Simulation summary

Within r2SCAN+U+rVV10, KMgVBr6 (potassium magnesium vanadium bromide) (space group C2/c, No. 15) is found to have a net moment of 0.22 μB/atom.
Within r2SCAN meta-GGA, Cs3MnH5 (cesium manganese hydride) (space group I4/mcm, No. 140) is found to have a net moment of 0.00 μB/atom.
Y12Co6Al (space group Im-3) was studied in r2SCAN meta-GGA, where its net moment equals 0.06 μB/atom.
Within r2SCAN meta-GGA, Ti3Nb3Ge2 (titanium niobium germanide) (space group R32, No. 155) is found to have a net moment of 0.16 μB/atom.
K3HgNp2O9 (potassium mercury neptunium oxide) (space group P-3m1, No. 164) was studied in r2SCAN meta-GGA, where its net moment equals 0.00 μB/atom.
Within r2SCAN+U, ZrVF6 (space group Fm-3m) is found to have a net moment of 0.00 μB/atom.
Within r2SCAN meta-GGA, RbGdCu2P2 (space group P-3m1) is found to have a net moment of 0.00 μB/atom.
Within r2SCAN meta-GGA, La6PdAu2 (space group P21/c) is found to have a net moment of 0.14 μB/atom.
PbPuO4 (lead plutonium oxide) (space group Pbcm, No. 57) was studied in r2SCAN meta-GGA, where its net moment equals 0.33 μB/atom.
MnAmTeO6 (space group C2/c, No. 15) was studied in r2SCAN+U, where its net moment equals 1.11 μB/atom.
Eu2Zn2O2SeS (space group P3m1) was studied in r2SCAN meta-GGA, where its net moment equals 1.75 μB/atom.
Within r2SCAN meta-GGA, NaBa3Gd3Si6O20 (space group Ama2, No. 40) is found to have a net moment of 0.00 μB/atom.
Within r2SCAN meta-GGA, Th2Co17 (space group R-3m) is found to have a net moment of 1.40 μB/atom. In the lab, it shows a saturation moment per atom of 1.27 μB (Th2Zn17 type, 0 K).
Cs3Ag2CdF9 (space group P-3m1) was studied in r2SCAN meta-GGA, where its net moment equals 0.00 μB/atom.
Within r2SCAN meta-GGA, Co2ZnGe (cobalt zinc germanide) (space group P4/mmm, No. 123) is found to have a net moment of 0.00 μB/atom.
Cu6ZnFe2Sn3S12 (space group I-4, No. 82) was studied in r2SCAN meta-GGA, where its net moment equals 0.00 μB/atom.
Nb5V5Ge6 (space group Amm2) was studied in r2SCAN meta-GGA, where its net moment equals 0.00 μB/atom.
Within r2SCAN meta-GGA, the Ta-Mn-Al compound Ta2Mn3Al (space group P6_3/mmc, No. 194) is found to have a net moment of 0.00 μB/atom.
Within r2SCAN meta-GGA, Yb2O2(CN2) (space group P-3m1) is found to have a net moment of 0.29 μB/atom.
Within r2SCAN meta-GGA, the Mg-Mn-Ir compound MgMnIr2 (space group P4/mmm, No. 123) is found to have a net moment of 0.00 μB/atom.
Within r2SCAN meta-GGA, HfV3Ga2N2 (hafnium vanadium gallium nitride) (space group P3m1, No. 156) is found to have a net moment of 0.00 μB/atom.
Within r2SCAN+rVV10, Rb2BaPaSe4 (rubidium barium protactinium selenide) (space group P2/m, No. 10) is found to have a net moment of 0.00 μB/atom.
CaFe6As4 (space group P-6m2) was studied in r2SCAN meta-GGA, where its net moment equals 0.00 μB/atom.
Within r2SCAN+rVV10, K2PaUTe4 (potassium protactinium uranium telluride) (space group P2/m, No. 10) is found to have a net moment of 0.00 μB/atom.
K6PaO6 (space group R-3) was studied in r2SCAN meta-GGA, where its net moment equals 0.08 μB/atom.
Within r2SCAN+U, Ca5Cr3O13 (calcium chromium oxide) (space group P1, No. 1) is found to have a net moment of 0.10 μB/atom.
Sr2Mn2OSe2F2 (space group I4/mmm, No. 139) was studied in r2SCAN meta-GGA, where its net moment equals 0.00 μB/atom.
La4GaNTe (space group Cmcm, No. 63) was studied in r2SCAN+rVV10, where its net moment equals 0.08 μB/atom.
Mg2UNb3N6 (magnesium uranium niobium nitride) (space group C2/m, No. 12) was studied in r2SCAN meta-GGA, where its net moment equals 0.00 μB/atom.
Fe6NiGaN2 (iron nickel gallium nitride) (space group Fm-3m, No. 225) was studied in r2SCAN meta-GGA, where its net moment equals 1.54 μB/atom.
Within r2SCAN+U, Ca2CoIrO6 (space group P-1) is found to have a net moment of 0.00 μB/atom.
MgCoCr4O8 (magnesium cobalt chromium oxide) (space group F-43m, No. 216) was studied in r2SCAN+U, where its net moment equals 0.00 μB/atom.